DFT-PBEsol gives Ni_Ag in chalcopyrite silver aluminum selenide (site fraction 1/8) a total spin moment per cell of 0.998 μ_B and a maximum local spin moment of 0.732 μ_B.
r2SCAN+D3(BJ)-ATM gives neutral V_Sc (site 2 of 4) in orthorhombic yttrium scandium nitride (YScN2) (Pmm2) (supercell size: 32 atoms, reference: pure elements) a ΔEf of 9.9 eV.